Simulation summary

Task: estimate the optB88-vdW result for a neutral Hf-on-Sb antisite in HfZrSbAs (space group P-3m1) (32-atom cell, from the pure elements) (remark: doubtful: it includes the strain energy of another functional's geometry).
Answer: defect formation energy 4.46 eV

Q: What does r2SCAN+D3(BJ)-ATM give for neutral S_Sn (site 1 of 2) in trigonal ordered SnW0.5Mo0.5S4 (space group P3m1) (36-site supercell, all Δμ = 0 relative to the elemental phases)?
A: The defect formation energy is 1.74 eV.

Q: What does LDA give for neutral V_Zn (site 4 of 5) in tetragonal Sr2Zn7Al (space group P-4m2) (30-site supercell, all Δμ = 0 relative to the elemental phases) (remark: doubtful: it includes the strain energy of another functional's geometry)?
A: The defect formation energy is 1.21 eV.

Task: estimate the GGA-PBEsol result for neutral As_Ga (site 2 of 7) in monoclinic Ga7P2As4Sb (space group Cm) (42-site supercell, all Δμ = 0 relative to the elemental phases).
Answer: defect formation energy 1.95 eV